Computed values

CsKAuSb (Ama2) by r2SCAN (remark: doubtful) → electron effective mass 0.56 electron masses